ZrZnInAl in Pmmm; PET-MAD-S 1.6 (machine-learned potential); shear modulus (Hill average): 49.44 GPa; Young's modulus (Hill average): 125.1 GPa; Poisson's ratio (Hill average): 0.265; longitudinal speed of sound in a polycrystal: 4.788 km/s; transverse speed of sound in a polycrystal: 2.707 km/s; elastic Debye temperature: 339.8 K
Fe2AlSi2 in P-3m1; MACE-MPA-0 (machine-learned potential); shear modulus (Hill average): 74.01 GPa; Young's modulus (Hill average): 195.2 GPa; elastic constant C11: 277.2 GPa; elastic constant C12: 110.0 GPa; elastic constant C13: 112.6 GPa; elastic constant C33: 422.2 GPa
Mg2ScPd3 in P4/mmm; PET-OMAD-S (machine-learned potential); shear modulus (Hill average): 28.44 GPa; Young's modulus (Hill average): 77.89 GPa; elastic constant C11: 113.0 GPa; elastic constant C12: 94.29 GPa; elastic constant C13: 92.32 GPa; elastic constant C33: 111.9 GPa
ScNi4Ag in F-43m; DFT (PBEsol); shear modulus (Hill average): 86.45 GPa; Young's modulus (Hill average): 222.6 GPa; elastic constant C11: 274.4 GPa; elastic constant C12: 124.4 GPa; elastic constant C44: 95.06 GPa; Poisson's ratio (Hill average): 0.287
Bi4S4I3Cl in P3m1; PET-OMat-S+D3(BJ) (machine-learned potential); shear modulus (Hill average): 11.97 GPa; Young's modulus (Hill average): 30.46 GPa; elastic constant C11: 57.64 GPa; elastic constant C12: 19.48 GPa; elastic constant C13: 10.03 GPa; elastic constant C33: 25.53 GPa
Y2InSn in Amm2; PET-OMAD-S (machine-learned potential); shear modulus (Hill average): 31.66 GPa; Young's modulus (Hill average): 81.31 GPa; Poisson's ratio (Hill average): 0.284; longitudinal speed of sound in a polycrystal: 4.061 km/s; transverse speed of sound in a polycrystal: 2.230 km/s; elastic Debye temperature: 247.3 K
BaSnS3 in C2/m; PET-OMAD-S (machine-learned potential); shear modulus (Hill average): 19.01 GPa; Young's modulus (Hill average): 49.32 GPa; Poisson's ratio (Hill average): 0.297; longitudinal speed of sound in a polycrystal: 3.769 km/s; transverse speed of sound in a polycrystal: 2.026 km/s; elastic Debye temperature: 229.6 K
SrMnCuP2 in I-4m2; DFT (r2SCAN) (remark: not the ground state; doubtful); shear modulus (Hill average): 32.32 GPa; Young's modulus (Hill average): 83.31 GPa; elastic constant C11: 146.9 GPa; elastic constant C12: 27.27 GPa; elastic constant C13: 45.59 GPa; elastic constant C33: 78.17 GPa
Ba2SrB2O6 in R-3m; DFT (PBEsol); shear modulus (Hill average): 33.27 GPa; Young's modulus (Hill average): 88.02 GPa; elastic constant C11: 170.6 GPa; elastic constant C12: 83.64 GPa; elastic constant C13: 52.13 GPa
K3BiSe4 in Cmmm; DFT (PBEsol); shear modulus (Hill average): 9.60 GPa; Young's modulus (Hill average): 25.27 GPa; Poisson's ratio (Hill average): 0.316; longitudinal speed of sound in a polycrystal: 2.855 km/s; transverse speed of sound in a polycrystal: 1.479 km/s; elastic Debye temperature: 158.0 K
Na2MoO2Se2 in C2/c; DFT (PBEsol); shear modulus (Hill average): 4.77 GPa; Young's modulus (Hill average): 12.68 GPa; Poisson's ratio (Hill average): 0.331; longitudinal speed of sound in a polycrystal: 2.272 km/s; transverse speed of sound in a polycrystal: 1.143 km/s
Be2Zn3SSe4 in R3m; SevenNet-0 (machine-learned potential); shear modulus (Hill average): 29.85 GPa; Young's modulus (Hill average): 77.88 GPa; elastic constant C11: 109.8 GPa; elastic constant C12: 45.76 GPa; elastic constant C13: 40.37 GPa; elastic constant C33: 125.1 GPa
HfTi3Zr4N2 in Fmmm; PET-MAD-S 1.6 (machine-learned potential); shear modulus (Hill average): 62.92 GPa; Young's modulus (Hill average): 163.3 GPa; highest zone-centre vibration of the computed cell: 560.0 cm⁻¹; energy of mixing from Hf2Zr2N and Ti2Zr2N in the P4/mmm structure: 0.265 meV/atom; Poisson's ratio (Hill average): 0.298; longitudinal speed of sound in a polycrystal: 5.571 km/s
Cs2AcLaTeS3 in Pm; MACE-MPA-0+D3(BJ) (machine-learned potential); shear modulus (Hill average): 18.32 GPa; Young's modulus (Hill average): 46.46 GPa; Poisson's ratio (Hill average): 0.268; longitudinal speed of sound in a polycrystal: 3.382 km/s; transverse speed of sound in a polycrystal: 1.904 km/s; elastic Debye temperature: 192.5 K
CuHg2GaTeS3 in P1; PET-OMat-S (machine-learned potential); shear modulus (Hill average): 21.25 GPa; Young's modulus (Hill average): 56.08 GPa; highest zone-centre vibration of the computed cell: 301.3 cm⁻¹; energy of mixing from CuHg2GaTe4 and CuHg2GaS4 in the I-4 structure: 19.84 meV/atom; Poisson's ratio (Hill average): 0.320; longitudinal speed of sound in a polycrystal: 3.559 km/s
La3YAs4 in Cmmm; MACE-MPA-0 (machine-learned potential); shear modulus (Hill average): 43.59 GPa; Young's modulus (Hill average): 106.6 GPa; Poisson's ratio (Hill average): 0.223; longitudinal speed of sound in a polycrystal: 4.568 km/s; transverse speed of sound in a polycrystal: 2.728 km/s; elastic Debye temperature: 294.1 K